DFT results

When the decomposition of SiHCl$_{3}$* to SiCl$_{3}$* + H* over silicon-terminated NbSi$_{2}$(10$\bar{1}$2) with preadsorbed iodine (5.2 atoms/nm²) (cell cross-section 1.53 nm^2) is calculated with harmonic transition-state theory on r²SCAN+rVV10//rev-vdW-DF2 (remark: the same calculation in rev-vdW-DF2 missed its lab check on clean surfaces' barriers; may be too fast, as any rise to the separated fragments isn't counted), the log10 of the reaction probability per collision from the gas (300 °C, if the layer doesn't block it) is -7.8.
When the first activated complex in the rupture of the Si–N linkage of Si(NHSiH$_{3}$)$_{2}$(NH$_{2}$)-NH$_{2}$ (cluster representing silicon nitride) by H2O with the participation of NH$_{3}$ in the aqueous phase (3 further explicit waters, etchant at 1 mol/L, associative path; at this point: Si-O forms and H transfer) is calculated with ωB97M-V/SMD//B3LYP-D4, the Si-N Wiberg bond order (bond to the leaving group) is 0.64, the intrinsic atomic orbital charge on the central Si is 1.69 e, the intrinsic atomic orbital charge on the leaving N is -0.99 e and the Si-O Wiberg bond order (forming bond) is 0.34.
We ran transition-state theory on RPBE//r²SCAN+rVV10 on the reaction O-Sn(OMe)3* + H2O → O-Sn(OH)(OMe)2* + MeOH (co-reactant's ligand exchange; following O-H* + Sn(OMe)4 → O-Sn(OMe)3* + MeOH; the grafted Sn is bonded to one O and one OH of the surface) on hydroxylated rutile SnO2(110), with 4.7 terminal OH and 4.7 bridging OH per nm² (1.29 nm² cell) (remark: r2SCAN+rVV10 missed its lab check on barriers; a barrierless path may exist; a lower path may exist; sensitive to the slab's thickness; the starting surface has a lower form) and found that its log10 of the rate of crossing the barrier in s⁻¹ (from the gas at 1 Torr, per free site, 200 °C) is -0.4, its log10 of the rate of crossing the barrier in s⁻¹ (from the gas at 1 Torr, per free site, 300 °C) is 0.0, its log10 of the rate of crossing the barrier in s⁻¹ (from the gas at 1 Torr, per free site, 400 °C) is 0.3, its log10 of the rate constant of crossing the barrier in s⁻¹ (from the adsorbed state, 100 °C) is 7.6, its log10 of the rate constant of crossing the barrier in s⁻¹ (from the adsorbed state, 200 °C) is 8.7 and its log10 of the rate constant of crossing the barrier in s⁻¹ (from the adsorbed state, 300 °C) is 9.5.
We ran r²SCAN ΔSCF on r²SCAN+rVV10 geometries on an F atom (bonded to Mo; accepting an H bond from O; one of 4 alike) of intact adsorbed MoF6 on (0001)-oriented hexagonal La$_{2}$O$_{3}$ with a hydroxylated surface carrying 10.0 OH sites per nm² (surface concentration Γ = 0.83 nm⁻²) (remark: not checked against measurements; one of several forms of this termination; the surface is metastable, as it has a lower form; a bond of the surface opens) and found that its initial-state part of the F 1s shift (relative to F bonded to Mo in gaseous MoF6) is -3.31 eV.
We ran DFT-r2SCAN on the F_O defect in amorphous Ga$_{2}$O$_{3}$ (O site, originally CN = 3 with r(O–Ga) = 1.82, 1.91, 1.95 Å) (remark: a learned potential made the glass; not checked against measurements; one site in one model) and found that its Fermi level, counted upwards from the conduction band minimum, at which the ion takes two electrons and parts into a neutral O vacancy and a distant ion (charge +1) is 0.48 eV.
When the recoil ejection of Cl from the surface of amorphous HfO$_{2}$ with 6.7 OH per nm², then with OH replaced by Cl at 5.0 per nm² (PKA: Cl with 3 Cl–Hf bonds to the surface, depth from topmost atom: 2.01 Å, E$_{PKA}$ = 7.69 eV, direction: outward normal, cell: 1.19 nm², temperature: 0 K, one trajectory) is calculated with r²SCAN molecular dynamics (remark: the fragment may still share charge with the slab where its flight was stopped; a learned potential made the glass), the magnetic moment within the Cl's atomic spheres (at 8.38 fs) is 0.00 μB, the magnetic moment within the Cl's atomic spheres (at 17.32 fs) is 0.00 μB, the magnetic moment within the Cl's atomic spheres (at 26.32 fs) is 0.00 μB, the magnetic moment within the Cl's atomic spheres (at 36.82 fs) is 0.00 μB, the magnetic moment within the Cl's atomic spheres (at 48.82 fs) is 0.00 μB and the magnetic moment within the Cl's atomic spheres (at 62.32 fs) is 0.00 μB.
When Re diffusion along the Σ5 (310)[001] symmetric tilt grain boundary in fcc Ir is calculated with RPBE (remark: the same calculation in r2SCAN missed its lab check), the migration barrier of the pair of substitutional Re and a vacancy on Ir sites (along [001]) is 1.72 eV, the migration barrier of the pair of substitutional Re and a vacancy on Ir sites (along [1-30]) is 2.16 eV and the migration barrier of the Re interstitial or interstitialcy (along [001]) is 0.74 eV.
When monoclinic HfO$_{2}$, space group P21/c, with Mg on 3.12% and W on 3.12% of cation sites (relaxed lattice parameters and positions (zero stress), one Hf$_{30}$MgWO$_{64}$ SQS, no configurational averaging) is calculated with HSE06 on r²SCAN+rVV10 geometries (remark: not checked against measurements), the calculated band gap (counting any defect levels) is 3.66 eV.